## PrGaTe2 (space group #11)
r2SCAN+rVV10 results
V/N: 29 Å^3/atom